Computed values

r²SCAN predicts that tetragonal Cr5Ge3 (chromium germanide) [I4/mcm] has a first-neighbor distance r(Cr–Cr) of 2.48 Å, a first-neighbor distance r(Ge–Ge) of 2.48 Å and a minimum chromium–germanium bond distance d_min of 2.56 Å. r²SCAN gives CuMnCr4S8 [F-43m] a minimum copper–sulfur bond distance d_min of 2.29 Å, a minimum manganese–sulfur bond distance d_min of 2.34 Å and a minimum chromium–sulfur bond distance d_min of 2.40 Å.